Computed values

Crystal & Space group & Case & Theory & Remark & Result \\
\hline
BeAg2HfS4 & No. 121 & - & PET-MAD-S 1.6 (machine-learned potential) & - & formation energy from the elements -0.91 eV atom⁻¹ \\
CaTiIrAl & P4/nmm & -0.5% biaxial strain in the (110) plane & GGA-PBEsol & doubtful: the average over energy may be far from the value at the Fermi level itself, and can even change the other way & average DOS within approximately ±0.2 eV of the Fermi level 0.328 states/eV per atom \\
Ta3Fe2Cu & No. 123 & - & MACE-MPA-0 (machine-learned potential) & - & formation energy from the elements -0.02 eV atom⁻¹ \\
BaZrTi2O7 & C2 & - & GGA-PBEsol & - & effective mass of electrons 2.10 m0 \\
Y3Hg4Al2 & C2/m & on the lattice of Y3Zn4Al2 & r²SCAN+SOC & - & average DOS within approximately ±0.2 eV of the Fermi level 0.432 states/eV per atom \\
Li2PbSnS2Se2 & No. 3 & (001) biaxial strain, ε = +1.5% & mBJ & - & calculated E_gap 2.58 eV \\
TaFeNi2 & Amm2 & - & r²SCAN & - & volume 12.3 Å³/atom \\
B4P3Sb & No. 38 & - & HSE & - & calculated E_gap 1.06 eV \\